S adatom on free-standing monolayer 2H-WSe₂ by r2SCAN+rVV10 (remark: the same atoms are lower as another defect; not checked against measurements) => binding energy of the free neutral atom to the sheet (positive if bound) 1.63 eV
an adatom of Sb on free-standing monolayer h-BN by rev-vdW-DF2 (remark: not checked against measurements) => binding energy of the free neutral atom to the sheet (positive if bound) 0.18 eV
an adatom of O on free-standing monolayer GaTe by rev-vdW-DF2 (remark: the same atoms are lower as another defect; not checked against measurements) => binding energy of the free neutral atom to the sheet (positive if bound) 3.90 eV
substrate-free 1L-GaS with one adsorbed Ga atom by rev-vdW-DF2 (remark: not checked against measurements) => binding energy of the free neutral atom to the sheet (positive if bound) 0.98 eV
free-standing 1T-ZrS₂ monolayer with an S interstitial inside the layer by HSE06 (remark: the same atoms are lower as another defect; depends on the cell's size; not checked against measurements) => binding energy of the free neutral atom to the sheet (positive if bound) -0.26 eV
adatom of Ti on free-standing puckered monolayer GeS by rev-vdW-DF2 (remark: the same atoms are lower as another defect; not checked against measurements) => binding energy of the free neutral atom to the sheet (positive if bound) 3.36 eV
H adatom on free-standing monolayer 2H-MoSe₂ by rev-vdW-DF2 (remark: the same atoms are lower as another defect; not checked against measurements) => binding energy of the free neutral atom to the sheet (positive if bound) 0.67 eV
free-standing 1T-PtSe₂ monolayer with an Ti interstitial inside the layer by r2SCAN+rVV10 (remark: not checked against measurements) => binding energy of the free neutral atom to the sheet (positive if bound) 5.70 eV
an adatom of Te on free-standing monolayer 2H-MoS2 by rev-vdW-DF2 (remark: not checked against measurements) => binding energy of the free neutral atom to the sheet (positive if bound) 1.23 eV
interstitial C inside the layer in free-standing monolayer InSe by rev-vdW-DF2 (remark: the same atoms are lower as another defect; not checked against measurements) => binding energy of the free neutral atom to the sheet (positive if bound) 3.33 eV
an adatom of O on free-standing monolayer WS2 (2H) under 4% biaxial tension by HSE06 (remark: not checked against measurements) => binding energy of the free neutral atom to the sheet (positive if bound) 3.01 eV
single In adatom on a freestanding 1T-SnS₂ monolayer by rev-vdW-DF2 (remark: depends on the cell's size; not checked against measurements) => binding energy of the free neutral atom to the sheet (positive if bound) 2.56 eV
interstitial nickel within the layer of free-standing single-layer 2H-MoTe₂ by HSE06 (remark: not checked against measurements) => binding energy of the free neutral atom to the sheet (positive if bound) 2.45 eV
free-standing 1T-HfS₂ monolayer with an Ti interstitial inside the layer by rev-vdW-DF2 (remark: depends on the cell's size; a carrier spreads over the cell; the same atoms are lower as another defect; not checked against measurements) => binding energy of the free neutral atom to the sheet (positive if bound) 3.93 eV
single Sb adatom on a freestanding 1T-ZrSe₂ monolayer by HSE06 (remark: not checked against measurements) => binding energy of the free neutral atom to the sheet (positive if bound) 0.60 eV
Ti adatom on free-standing monolayer 2H-WTe₂ by r2SCAN+rVV10 (remark: the same atoms are lower as another defect; not checked against measurements) => binding energy of the free neutral atom to the sheet (positive if bound) 2.61 eV
adatom of Se on free-standing puckered monolayer GeSe by rev-vdW-DF2 (remark: not checked against measurements) => binding energy of the free neutral atom to the sheet (positive if bound) 2.20 eV
substrate-free 1L-GaSe with one adsorbed Ti atom by rev-vdW-DF2 (remark: the same atoms are lower as another defect; not checked against measurements) => binding energy of the free neutral atom to the sheet (positive if bound) 3.45 eV